Computed values

HSE12s run on fcc Au finished: electronic density of states near the Fermi level (within about 0.2 eV) = 0.230 states/eV per atom, mean carrier speed at the Fermi energy = 16.72 10⁵ m/s
HSE run on tetragonal TaVRu2 (P4/mmm), in the ZrVRu2 lattice finished: total magnetic moment per atom = 0.46 μ_B/atom
SevenNet-0 (machine-learned potential) run on hexagonal Zr4InB2Se (P-6m2) finished: bulk modulus B_0 = 113 GPa
MACE-MPA-0 (machine-learned potential) run on HfTiNbGe (P4mm) finished: G_Hill = 51.84 GPa, VRH Young's modulus = 138.6 GPa, C11 = 189.1 GPa, C12 = 135.7 GPa, C13 = 97.11 GPa, C33 = 235.8 GPa
r²SCAN run on V2Pd2C (R-3m) finished: electronic density of states near the Fermi level (within about 0.2 eV) = 0.975 states/eV per atom, polarization-averaged intraband plasma energy = 4.725 eV, Drude plasma frequency for light polarized in the basal plane = 5.478 eV, c-axis unscreened plasma energy = 2.641 eV, direction-averaged ρλ = 7.945 10⁻¹⁶ Ω m², (ρλ)_ab = 6.215 10⁻¹⁶ Ω m²
BEEF-vdW run on orthorhombic YMnNiGe2 (F222) finished: electronic density of states near the Fermi level (within about 0.4 eV) = 0.656 states/eV per atom, electron spin polarization in an energy window around E_F = -7.96 %, maximum spin magnetic moment on a single atom = 3.162 Bohr magnetons
HSE run on tetragonal CaLa2SiN (P4/mmm) finished: electronic density of states near the Fermi level (within about 0.2 eV) = 0.329 states/eV per atom, G_Hill = 50.74 GPa, VRH Young's modulus = 124.3 GPa, C11 = 164.0 GPa, C12 = 37.40 GPa, C13 = 35.60 GPa
TPSS run on Ta4C3O (Pm-3m) finished: calculated E_gap = 0.00 eV
HSE run on tetragonal ordered In2.5Ga0.5S4 (I-4) finished: bulk modulus B_0 = 43 GPa
r²SCAN run on cubic Ca2AlTaO6 (Fm-3m), in the Sr2AlTaO6 lattice (remark: without LO-TO splitting) finished: top zone-centre optical mode = 872 cm⁻¹
GGA-PBEsol run on HfAuIn (F-43m) finished: effective mass of electrons = 0.30 m_e
GGA-PBEsol run on Ca2MgTe3 (Cmcm) finished: hole conductivity effective mass (directional harmonic mean) = 0.326 m_e, G_Hill = 8.15 GPa, VRH Young's modulus = 22.59 GPa, highest Γ-point phonon frequency of the simulation cell = 241.5 cm⁻¹, Poisson's ratio ν_H in the Hill approximation = 0.386, polycrystalline P-wave velocity = 3.428 km s⁻¹
PET-MAD-S 1.6 (machine-learned potential) run on orthorhombic ordered In0.8Al0.2Sb (Imm2) finished: formation energy = -0.24 eV/atom
rVV10 run on triclinic Al2Ti4O11 (P-1) finished: crystallographic density D_x = 2.953 g/cm3, mean distance to the closest neighbouring atom = 1.809 angstrom, lattice parameter a = 5.399 angstrom, unit-cell parameter b = 5.591 angstrom, unit-cell parameter c = 9.022 angstrom, Ti-site bond length averaged over the 4 nearest neighbours = 1.841 angstrom
rVV10 run on black P, sheared by +1.5% between the [100] and [001] axes finished: lowest q = 0 optical phonon frequency ν_opt (minus sign if imaginary) = 129.9 cm⁻¹
WC run on MoCuAl4 (I4/mmm), on the lattice of TiCuAl4 finished: calculated E_gap = 0.00 eV